Simulation summary

## α-Al2O3(0001) slab with a fluorinated surface holding 15.3 F per nm², reaction Al(CH3COO)* + F* + CH3COOH(g) → Al(CH3COO)2* + HF(g) at a top Al atom (originally bonded to 3 O and 3 F), 1.37 nm² cell
RPBE//r2SCAN+rVV10 results
remark: not checked against measurements
ΔE_rxn for the ligand-uptake step: 1.03 eV

## α-PdCl2(110), reaction Pd* + Cl* + H(Me2amd)(g) → Pd(Me2amd)* + HCl(g) (Me2amd = N,N'-dimethylacetamidinate) at a top Pd atom (originally bonded to 4 Cl), 1.55 nm² cell
HSE06-D3(BJ)//r2SCAN+rVV10 results
remark: not checked against measurements
ΔE_rxn for the ligand-uptake step: 0.47 eV